Calculated properties

Crystal  Space group  Case  Theory  Defect formation enthalpy ΔH$_f$ [eV]
NaLaPdO3  P-1  neutral O vacancy, O-rich  r²SCAN  2.67
ordered Mg$_{0.5}$Zn$_{0.5}$S  P$\bar{4}$m2  Vac$_{\mathrm{Mg}}^{×}$, Mg-rich regime  r2SCAN+rVV10  6.14